Simulation summary

BaSiTe<sub>3</sub> (space group C2/m) / PBEsol (remark: doubtful) / ε(0) 18
K2SeI4 (space group I4/mmm), +2.25% shear strain between [001] and [110] / r²SCAN / ε(0) 8
Cd<sub>3</sub>BeTe<sub>3</sub>S (space group Cm) / r²SCAN / ε(0) 11
MoO3 (space group P63) / PBEsol / ε(0) 19; vs experimental value: MoO3 (Pnma): static permittivity 17 (at 1 kHz)
ordered Cs0.25Rb0.5K0.25H (space group Cmmm, orthorhombic) / r²SCAN / ε(0) 8
TiIn<sub>2</sub>CaO<sub>6</sub> (space group R3), at p = 6 GPa / PBEsol / ε(0) 16
Rb<sub>2</sub>K<sub>2</sub>CsF<sub>5</sub> (space group C2/m), -1% uniaxial strain parallel to [001] / r²SCAN / ε(0) 7
ordered Cs<sub>2</sub>S<sub>0.5</sub>Se<sub>0.5</sub> (space group R-3m) / PBEsol / ε(0) 7